{"compound": "Ge(100)-(2×1) with one OH and one H coadsorbed on each dimer in a non-alternating arrangement along the row", "system": "surface Ge atom (bonded to H and 2 Ge, and to O of the adsorbate; 1.5 Å below the adsorbate-free surface's top heavy atom) beside reacted O2 (inserted into a surface Ge-Ge bond), coverage 0.78 per nm²", "method": "r2SCAN+rVV10", "remark": "other products may be lower", "length of the Ge–H bond [Å]": 1.54, "shortest Ge–Ge bond [Å]": 2.43, "largest bond length d(Ge–Ge) [Å]": 2.45, "length of the Ge-O bond to the adsorbed species [Å]": 1.83}